Simulation summary

Task: estimate the r2SCAN meta-GGA result for Sc incorporated on the In sublattice in c-indium oxide (C2-symmetric In site, charge +2).
Answer: smallest eigenvalue of the on-site force-constant matrix of Sc 14.5 eV/Å², intermediate principal value of the onsite force-constant tensor Φii of the scandium atom 19.0 eV/Å² and on-site IFC of Sc (stiffest axis) 23.3 eV/Å²